Calculated properties

Task: estimate the GGA-PBEsol result for Rh$_{4}$NiSi$_{2}$ [R-3m].
Answer: compression modulus 240 GPa